Calculated properties

Calculations on Au substituting for Rh (site 2 of 2) in HfNbRh6 (P-6m2) (1 in 18) with HISS yield a density of electronic states g(E) within roughly 0.4 eV on either side of the Fermi level of 0.561 states/eV per atom. With PBEsol, we obtain for Mg-site Hf (6-fold site) in majindeite (Mg₂Mo₃O₈) (1 in 4) (remark: doubtful: a label or description may not fit the structure that was computed) a density of electronic states g(E) within roughly 0.4 eV on either side of the Fermi level of 0.197 states/eV per atom.